Computed values

compound & symmetry & functional & result \\
\hline
ZnCoAs2O7 & P21/c & r²SCAN+U & formation energy -1.49 eV/atom \\
Rb2ZnSeS & P21/m, monoclinic & r²SCAN+rVV10 shifted to the HSE06 gap & calculated blueshift of the absorption onset from the bandgap 0.07 eV; optical absorption edge at 10 μm⁻¹ (direct transitions only) 4.10 eV; α_dir(589 nm) 0.00 per μm; theoretical maximum power conversion efficiency of a 0.5 μm thick solar cell from direct absorption 14.2 % \\
YCd4O(BO3)3 & Cm, monoclinic & r²SCAN shifted to the HSE06 gap & optical absorption edge at 1 μm⁻¹ (direct transitions only) 4.83 eV; calculated blueshift of the absorption onset from the bandgap 1.08 eV; optical absorption edge at 10 μm⁻¹ (direct transitions only) 5.73 eV; α_dir(589 nm) 0.00 per μm; theoretical maximum power conversion efficiency of a 0.5 μm thick solar cell from direct absorption 0.0 % \\
ScPdB4 & Pbam, orthorhombic & r2SCAN & electric field gradient Vzz at Sc -0.38 ×10²¹ V/m²; ηQ(Sc) 0.53; magnitude of the Sc quadrupole coupling constant 2.03 MHz; position of the highest-frequency peak in the scandium NQR spectrum 0.422 MHz; electric field gradient Vzz at Pd -0.39 ×10²¹ V/m²; ηQ(Pd) 0.43 \\